{"compound": "AlCOY", "space_group": "R-3m", "method": "RS-DDH", "computed smallest direct gap [eV]": 1.952}